[HSE06] an O vacancy near the interface of HfO2 on Si(001), 0.3 Å into the amorphous HfO2 from interface 1, the upper (001) face of Si against HfO2, at a site bonded to 1 Hf + 2 Si (remark: one site in one model; this method missed its lab check): isotropic Si-29 hyperfine coupling of the atom with the most spin (charge state +1) = -291.1 MHz
[HSE06] Si vacancy near the heterointerface of Si0.75Ge0.25 coherently grown on Si(001), Si0.75Ge0.25 side of interface 1, depth 2.1 Å, 4 Si first neighbours (remark: one site in one model; this method missed its lab check): isotropic Si-29 hyperfine coupling of the atom with the most spin (charge state -1) = -356.2 MHz
[HSE06] Si vacancy near the interface of HfO2/SiO2 on Si0.75Ge0.25(001) strained to Si, 1.7 Å into the Si0.75Ge0.25 from interface 1, the upper (001) face of Si0.75Ge0.25 against SiO2, at a site bonded to 1 Ge + 3 Si (remark: one site in one model; this method missed its lab check): isotropic Si-29 hyperfine coupling of the atom with the most spin (charge state -1) = -468.1 MHz
[HSE06] interstitial hydrogen near the interface between amorphous HfO2 and the underlying amorphous SiO2, 2.3 Å from interface 2 in a-SiO2, bonded to 1 O for q = +1 and to 1 Si for q = -1 (remark: one site in one model; the H stays a proton, with its electrons on the stack's own atoms; this method missed its lab check): isotropic Si-29 hyperfine coupling of the atom with the most spin (charge state 0) = -688.4 MHz